Simulation summary

When F at the S position (site 2 of 3) in Hf₃Ta₂S₃Se₇ (space group P3m1, no. 156) (1 out of 9) is calculated with rVV10, the substitution energy E_sub is -1.64 eV.
We ran DFT (PBEsol) on Mg at the In position in Ta₃In (space group Pm3̄n, no. 223) (1 out of 8) and found that its substitution energy E_sub is 0.94 eV.
When Al at the Ga position (site 3 of 5) in In₃Ga₅TeSe₇ (space group P3m1, no. 156) (1 out of 15) is calculated with r2SCAN+rVV10, the substitution energy E_sub is -0.36 eV.
When Rh substituting for Pb in galena (PbS) (space group Fm-3m) (1 in 16) is calculated with DFT (r2SCAN) (remark: doubtful), the substitution energy E_sub is 2.49 eV.
We ran DFT (r2SCAN) on Ga substituting for Co (site 1 of 2) in RuCo2CuAl4 (space group P4/mmm) (1 in 8) and found that its substitution energy E_sub is 1.56 eV.
We ran hybrid DFT (HSE06) on N at the O position (site 2 of 2) in Y₃VO₆ (space group R3̄, no. 148) (1 out of 24) (remark: doubtful: it includes the strain energy of another functional's geometry) and found that its substitution energy E_sub is 3.80 eV.
We ran DFT-LDA on Sb substituting for Ta (site 1 of 2) in 4Hb-TaS2 (space group P63/mmc) (1 in 12) (remark: doubtful: it includes the strain energy of another functional's geometry) and found that its substitution energy E_sub is 4.25 eV.
We ran DFT (PBEsol) on Zr at the Sr position in SrNiSn₃ (space group I4mm, no. 107) (1 out of 5) and found that its substitution energy E_sub is 2.20 eV.
When Cd at the In position (site 3 of 3) in In₃N₂P (space group Cmc2₁, no. 36) (1 out of 12) is calculated with DFT (r2SCAN), the substitution energy E_sub is 1.17 eV.
When Ca at the Y position (14-fold site) in Mg₃Y₄Ir (space group P4/mmm, no. 123) (1 out of 16) is calculated with DFT (r2SCAN), the substitution energy E_sub is 0.23 eV.
When Sn at the In position (next to 4 As) in In₄AlN₂As₃ (space group Cm, no. 8) (1 out of 12) is calculated with PET-OMAD-S (machine-learned potential), the substitution energy E_sub is 0.02 eV.
When Ge at the Si position in ZrCo₃Si₂ (space group P6/mmm, no. 191) (1 out of 12) is calculated with r2SCAN+SOC (remark: doubtful: it includes the strain energy of another functional's geometry), the substitution energy E_sub is 1.00 eV.
We ran AM05 on Pb at the In position in Mg₂AgInTe₄ (space group I4̄2m, no. 121) (1 out of 5) (remark: doubtful: it includes the strain energy of another functional's geometry) and found that its substitution energy E_sub is 0.96 eV.
We ran DFT (r2SCAN) on Sb substituting for S (site 1 of 3) in In2S3 (space group I41/amd) (1 in 24) and found that its substitution energy E_sub is 2.87 eV.
We ran MACE-MPA-0 (machine-learned potential) on Cd at the Ga position in VRh₃Ga₂ (space group P4/mmm, no. 123) (1 out of 8) and found that its substitution energy E_sub is 1.31 eV.
When Cd at the Ag position in SrPtAgGa₂ (space group Cmme, no. 67) (1 out of 6) is calculated with hybrid DFT (HSE06) (remark: doubtful: it includes the strain energy of another functional's geometry), the substitution energy E_sub is -0.14 eV.
We ran optPBE-vdW on Cl at the S position in AgCu₂TiS₄ (space group I4̄2m, no. 121) (1 out of 16) (remark: doubtful: it includes the strain energy of another functional's geometry) and found that its substitution energy E_sub is -1.08 eV.
We ran DFT (r2SCAN) on Sn at the Al position (site 4 of 4) in MnAl₅ (space group P2₁/m, no. 11) (1 out of 30) and found that its substitution energy E_sub is 0.54 eV.
When Sn at the In position (site 3 of 4) in In₄AlP₄As (space group Imm2, no. 44) (1 out of 12) is calculated with DFT-LDA (remark: doubtful: it includes the strain energy of another functional's geometry), the substitution energy E_sub is 1.22 eV.
When Ni at the Ag position in PtAg₃ (space group Pm3̄m, no. 221) (1 out of 24) is calculated with hybrid DFT (HSE06), the substitution energy E_sub is 0.02 eV.
We ran PET-OMat-S (machine-learned potential) on Hf at the La position in LaRh₂PtB (space group P2/m, no. 10) (1 out of 6) and found that its substitution energy E_sub is -0.11 eV.
We ran PET-MAD-S 1.6 (machine-learned potential) on Sn substituting for Ga (site 3 of 3) in Sr2IrPt3Ga4 (space group C222) (1 in 12) and found that its substitution energy E_sub is 0.48 eV.
When Cu substituting for Mg (4-fold site) in Mg2SiO4 (space group Cmc21) (1 in 20) is calculated with hybrid DFT (HSE06), the substitution energy E_sub is 4.24 eV.
We ran DFT (r2SCAN) on Cd substituting for Al (next to 5 Al, 8 Cu and 1 Zr) in ZrCu7Al5 (space group Cm) (1 in 10) and found that its substitution energy E_sub is 1.05 eV.